Simulation summary

According to r2SCAN, a neutral interstitial H atom in Pd9ZrHf2 (P4/mmm, No. 123) (24-atom supercell) has a largest shift of a host atom of 0.108 Å.

According to MACE-MPA-0 (machine-learned potential), a neutral Ni vacancy defect in Al3Ni2PtCo6 (C2/m, No. 12) (24-atom host supercell, chemical potentials taken from the elemental phases) has a formation energy of 1.51 eV.

At the PBEsol level, Al-site In in A15 AlMo3 (Pm-3n, No. 223) (with 6.25% indium) shows a density of states within about 0.4 eV of the Fermi level of 0.450 states/eV per atom.

According to r2SCAN, Ge2SnTe4 (C2/m) has a lattice constant a of 15.97 Å, a lattice constant b of 4.107 Å, a lattice constant c of 7.261 Å, a density of 6.033 g/cm³, a mean distance to the nearest neighbour of 2.905 Å and a β of the conventional cell of 116.5 °.

At the PBEsol level, a neutral La vacancy defect in LaCaSe2 (P4/mmm, No. 123) (32-atom supercell) shows a density of states within about 0.4 eV of the Fermi level of 0.290 states/eV per atom.

According to LDA, Pd-site W in C11b PdTi2 (with 11.1% tungsten) has a density of states within about 0.4 eV of the Fermi level of 0.879 states/eV per atom.

According to vdW-DF2, SnAg5(010) surface (Cmmm, No. 65) (film thickness 12.1 Å) has a work function of 4.68 eV.

According to N12-SX, ScFrSe2(11-20) surface (P63/mmc, No. 194) (film thickness 4.0 Å) has a theoretical band gap of 3.40 eV.

At the PBEsol level, AlB2-type YbB2 (remark: doubtful: the average over energy may be far from the value at the Fermi level itself, and can even change the other way) shows a density of states within about 0.4 eV of the Fermi level of 2.867 states/eV per atom.

According to PBEsol, GaPd2LaGe (P4/nmm, No. 129) has a formation energy of -0.88 eV per atom.

According to SevenNet-l3i5 (machine-learned potential), NiCo3 (I4/mmm, No. 139) has a lowest optical phonon at the zone centre (negative if imaginary) of 156.0 cm⁻¹.

According to optB88-vdW, the (001) surface of WPtAu (P4/nmm) (12.3 Å film) (remark: doubtful: it includes the strain energy of another functional's geometry) has a surface energy of 0.97 J/m².